DFT results

Pt2AgB (Cmmm) was studied in MS-PBEl, where its theoretical band gap E_g equals 0.00 eV.
MnNi5P (P4/mmm) was studied in r2SCAN, where its formation energy per atom equals -0.35 eV per atom.
rhombohedral LaFeO3 (at 2.5 GPa) was studied in HSE06, where its magnetization M equals 1.00 Bohr magnetons per atom. In the lab, LaFeO3 (orthorhombic perovskite, Pnma) at ambient pressure shows a saturation moment per atom of 0.0088 μB (single crystal, in a saturating field, weak ferromagnetic moment of canted antiferromagnet, bulk).
Pb4SSe2Te (P2/m) (+0.8% biaxial strain in the (001) plane) was studied in PBEsol (remark: without LO-TO splitting), where its top zone-centre optical mode equals 162 1/cm.
Within SevenNet-0 (machine-learned potential), Zr2FeGe (P21/m) is found to have a bulk elastic modulus of 128 GPa.
CaAlIn (I4/mmm) was studied in PET-OMat-S (machine-learned potential), where its V/N equals 25.8 Å3/atom.
Within optB88-vdW+SOC, Mn6Al2GaSi3 (Immm) is found to have a mean density of states in a window of roughly ±0.4 eV centred on E_F of 0.643 states/eV per atom, a highest spin moment of any atom of 1.978 μ_B and a largest magnitude of the atomic orbital moment μ_L of 0.025 μ_B.
TiAl3 (I4/mmm) (on the lattice of CrAl3) was studied in LDA, where its mean density of states in a window of roughly ±0.4 eV centred on E_F equals 0.480 states/eV per atom.
Ga2Al2N3P (Cmm2) (+1% biaxial strain in the (001) plane) was studied in TPSSh, where its theoretical band gap E_g equals 0.75 eV.
Cu2SnTe3 (Imm2) (+3% biaxial strain in the (010) plane) was studied in LDA, where its mean density of states in a window of roughly ±0.2 eV centred on E_F equals 0.183 states/eV per atom, its strain energy equals 14.99 meV atom⁻¹ and its ⟨σ_∥⟩ (tension positive) equals 2.745 GPa.
Within PBEsol, RhPt2NiAl4 (Cmmm) is found to have a V/N of 13.4 Å3/atom.
Within PET-OMAD-S (machine-learned potential), CaYS2 (P4/mmm) is found to have an elastic stiffness c44 of 29.07 GPa, a Poisson's ratio (Voigt–Reuss–Hill average) of 0.267, a polycrystalline longitudinal sound velocity of 5.968 km/s, a shear sound speed (polycrystalline) of 3.365 km/s and a Debye temperature from elastic constants of 404.2 K.
Within r²SCAN+D4, Mg2CdZn2Te5 (I-4m2) is found to have an average electron effective mass of 0.15 m₀.
Within PBEsol, MgSc2Ir (P4/mmm) (on the lattice of MgSc2Ni) (remark: doubtful) is found to have a mean carrier speed at the Fermi energy of 2.467 10⁵ m/s.
Be2Ge2P3Sb (C2) was studied in PBEsol (remark: without LO-TO splitting), where its top zone-centre optical mode equals 600 1/cm.
Pb5SnS5Te (P3m1) was studied in M06-SX, where its theoretical E_g (direct) equals 0.936 eV.
Cd3Be2Se2Te3 (R3m) was studied in PBEsol, where its m_h* (harmonic average over directions) equals 0.238 m₀, its G_VRH equals 17.53 GPa, its modulus of elasticity (Hill average) equals 47.03 GPa, its elastic stiffness c11 equals 68.83 GPa and its elastic stiffness c12 equals 35.64 GPa.
Within r2SCAN, BaPdZn2Al (Imm2) (at 2 GPa) (remark: without LO-TO splitting) is found to have a top zone-centre optical mode of 283 1/cm.
In2Al3As4Bi (R3m) was studied in PBEsol (remark: doubtful: two programs disagree under PBEsol), where its c-axis lattice thermal conductivity at 300 K equals 3.956 W m⁻¹ K⁻¹.
CaRhGeSi2 (I4mm) was studied in HSE06, where its mean density of states in a window of roughly ±0.2 eV centred on E_F equals 0.305 states/eV per atom, its elastic stiffness c11 equals 86.30 GPa, its elastic stiffness c12 equals 130.0 GPa, its elastic stiffness c13 equals 89.84 GPa, its elastic stiffness c33 equals 171.2 GPa and its elastic stiffness c44 equals 39.25 GPa.
Ni4PtAl5 (P4/mmm) was studied in WC, where its mean density of states in a window of roughly ±0.2 eV centred on E_F equals 0.398 states/eV per atom.
TiGe2O6 (P-31m) was studied in WC (remark: without LO-TO splitting), where its top zone-centre optical mode equals 737 1/cm.
Zr2Zn3Si (Pmm2) was studied in SevenNet-0 (machine-learned potential), where its V/N equals 17.3 Å3/atom.
Within vdW-DF3-opt2, SrMg2PtCd (I4mm) is found to have a theoretical band gap E_g of 0.00 eV.